{"formula": "amorphous Ga-Zn oxide (Ga:Zn = 1:2)", "case": "Ga atom (with a share of the trapped electrons; neighbours O at 1.87, 1.89 and 1.93 Å; nearest metal Zn at 2.43 Å; 4.1 Å from the defect) at interstitial H (charge -1; as a hydroxyl; nearest metals Ga at 2.3 Å, Zn at 2.4 Å, Zn at 2.6 Å, Zn at 2.7 Å and Zn at 3.0 Å)", "xc": "HSE06 ΔSCF on r2SCAN geometries", "remark": "not checked against measurements; a learned potential made the glass; metals trap two of the electrons, and in HSE06 such forms are almost never as stable as charge +1; includes a lasting rearrangement of the glass; without the cell's charged background, about 0.2 eV higher per unit of positive charge", "Ga 2p XPS binding energy shift vs. the mean over Ga atoms in the defect-free film [eV]": -1.05}